{"compound": "Ag₈Sn₃", "space_group": "C2/m", "method": "HISS", "calculated electronic band gap [eV]": 0.00}